Computed values

PET-MAD-S 1.6 (machine-learned potential) gives KInAg2F4 [Pm] a formation enthalpy of -1.87 eV/atom.
HSE06+D3(BJ) gives Sn2ZrS4Se2 [P3m1] a formation enthalpy of -0.93 eV/atom.
PET-OMAD-S (machine-learned potential) gives tetragonal AlAg2BTe4 [#82] a formation enthalpy of -0.02 eV/atom.
r2SCAN meta-GGA predicts that monoclinic ScGa2AlSb4 (scandium gallium aluminum antimonide) [#12] has a formation enthalpy of -0.16 eV/atom.
r2SCAN meta-GGA predicts that orthorhombic ordered Ga0.5Al0.5As [#26] has a formation enthalpy of -0.53 eV/atom.
rev-vdW-DF2 predicts that rhombohedral HgCdSTe [#160] has a formation enthalpy of -0.38 eV/atom.
WC predicts that KScSe2 [R-3m] has a formation enthalpy of -1.75 eV/atom.
RPA@r²SCAN gives tetragonal CaIrRuSi2 (calcium iridium ruthenium silicide) [#119] a formation enthalpy of -0.79 eV/atom.
r2SCAN meta-GGA gives monoclinic Hf3ZrZn2N2 (hafnium zirconium zinc nitride) [#8] a formation enthalpy of -1.06 eV/atom.
DFT (PBEsol) predicts that SrCaTiPtO6 [I-4] has a formation enthalpy of -2.42 eV/atom.
mBEEF predicts that rhombohedral Ba-Ir-Cu compound Ba2IrCu [#160] has a formation enthalpy of -0.17 eV/atom.
MACE-MPA-0 (machine-learned potential) gives monoclinic CsBiO2 (cesium bismuth oxide) [#15] a formation enthalpy of -1.48 eV/atom.